Simulation summary

Compound	Symmetry	System	Method	Result
Nb6MoRu	I4/mmm, #139	-	PET-OMAD-S (machine-learned potential)	compression modulus 180 GPa
MnCu4Al5	P4/mmm, #123	ε_biax = -2.25% in the (100) plane	r2SCAN	net magnetic moment μ 0.21 Bohr magnetons per atom